Computed values

Q: What does r2SCAN give for CuZrO3 in P21/c?
A: The heat of formation is -2.50 eV per atom.

Q: What does HSE06 give for Be3Al2C3 in P63/mmc?
A: The calculated electronic band gap is 0.85 eV.